fluorinated monoclinic HfO2(001), with 7.6 bridging F per nm², Si atom (bonded to 4 H) of intact adsorbed SiH4, coverage 0.95 per nm² by PBEsol ΔSCF on r²SCAN+rVV10 geometries (remark: not checked against measurements; one of several forms of this termination; the surface is metastable, as it has a lower form) => core-level Si 2p3/2 binding-energy shift (relative to Si bonded to 4 H in gaseous SiH4) -0.37 eV
bare Ge(100), with buckled dimers (p(2×2)), Si atom (in C4H13N2Si; bonded to H and 2 N, and to Ge of the surface) of the adsorbed product of the step SiH(NMe2)3 → SiH(NMe2)2* + NMe2*, coverage 0.78 per nm² by PBEsol ΔSCF on r²SCAN+rVV10 geometries (remark: not checked against measurements; the product may have lower forms) => core-level Si 2p3/2 binding-energy shift (relative to Si bonded to H and 3 N in gaseous SiH(NMe2)3) -0.37 eV
pristine TiN (100) facet, Si atom (in SiH3; bonded to 3 H, and to N of the surface) of the adsorbed product of the step Si2H6 → SiH3* + SiH3*, coverage 0.86 × 10¹⁴ cm⁻² by r²SCAN ΔSCF on r²SCAN+rVV10 geometries (remark: not checked against measurements; the product may have lower forms) => core-level Si 2p3/2 binding-energy shift (relative to Si bonded to 3 H and Si in gaseous Si2H6, after adding the adsorbate-free surface's work function) -2.05 eV, initial-state part of the Si 2p3/2 shift (relative to Si bonded to 3 H and Si in gaseous Si2H6, after adding the adsorbate-free surface's work function) 0.45 eV, final-state (screening) part of the Si 2p3/2 shift (relative to Si bonded to 3 H and Si in gaseous Si2H6, after adding the adsorbate-free surface's work function) -2.50 eV